According to HSE06@PBE, a two-dimensional structure of I2LaTe2 (fixed HfTe2I2 cell) has a calculated E_gap of 0.97 eV.
At the PBEsol level, NaCl-type LaS ((001)-plane biaxial strain: +1%) shows a calculated E_gap of 0.00 eV. As measured, unstrained LaS (Fm-3m) has a band gap of 0 eV (a metal, no gap).